{"compound": "isolated slab with 8 metal-atom layers built from bulk P42/nmc Hf0.5Zr0.5O2 in the (112) orientation", "system": "cations ordered in alternating Hf and Zr planes, 3 NH3 added to each face of the 37 Å² surface cell, Miller indices for a 3.6 × 3.6 × 5.2 Å cell", "method": "r²SCAN on r²SCAN+rVV10 geometries", "remark": "not checked against measurements; it may have no barrier to the lower form; some molecules are loosely bound and turn easily; sensitive to the arrangement of H; only metastable", "abs. face-to-face vacuum-level offset [eV]": 0.02}
{"compound": "free-standing HfO2 slab (parent phase: monoclinic P21/c, orientation: (-111), cation layers: 3)", "system": "44 Å² surface cell, 4 H2O added to each of the top and bottom faces", "method": "LDA on r²SCAN+rVV10 geometries", "remark": "not checked against measurements; some molecules are loosely bound and turn easily; sensitive to the arrangement of H", "abs. face-to-face vacuum-level offset [eV]": 0.03}
{"compound": "a free-standing (112) film of 8 cation layers cut from tetragonal (P42/nmc) ZrO2", "system": "indexed on a 3.6 × 3.6 × 5.2 Å cell, with 1 NH3 taken up on each face per 37 Å² cell", "method": "PBEsol on r²SCAN+rVV10 geometries", "remark": "not checked against measurements; it may have no barrier to the lower form; sensitive to the arrangement of H; only metastable", "abs. face-to-face vacuum-level offset [eV]": 0.14}